Calculated properties

LDA gives C5FeO5 (space group C2/c) (at 2 GPa) an electron effective mass m* of 4.22 mₑ.
PBEsol gives MnFe2Pt2Pd5 (space group P4mm) a highest spin magnetic moment among all atomic sites of 3.705 μ_B.
PBEsol predicts that Ni$_3$InSn$_3$ intermetallic (space group Cm) has an atomic volume of 17.5 Å³ per atom.
AM05 predicts that Cr$_3$Sn intermetallic (space group Pm$\bar{3}$n) (at the lattice parameters of Cr$_3$Al) has a magnetic moment per atom of 0.00 μB per atom.